{"formula": "ZnTa2O6 (zinc tantalum oxide)", "sg": "Imm2", "case": "(100) slab, film thickness 11.3 Å", "observed": "bulk ZnTa2O6 (Pbcn): band gap 4.36 eV", "xc": "HSE06 hybrid DFT", "calculated electronic band gap [eV]": 5.2}